According to DFT-PBEsol, Be8SeO7 (P3m1) has an incompressibility of 179 GPa.
According to DFT-HSE06, Y6Hg2AlIn3 (I4mm) has an atomic volume of 26 Å³/atom.
At the DFT-HSE06 level, Pt5Ni (Amm2) (remark: doubtful) shows an atomic volume of 15 Å³/atom.
According to DFT-HSE06, LaYAuZn (F-43m) has a calculated energy gap of 0.0 eV.